Simulation summary

crystal & theory & remark & adsorption energy from the free atom (negative if bound) [eV] \\
\hline
a single W adatom on Cu(100) with Ga in a quarter of its top layer & r2SCAN+rVV10 & this method missed its lab check on metal adatoms; the adatom is metastable, as it's lower once it enters or rearranges the surface; functionals disagree on its spin; the added element's arrangement is assumed & -3.460 \\
lone S ad-atom on Ta(110) & RPBE & not checked against measurements & -6.224 \\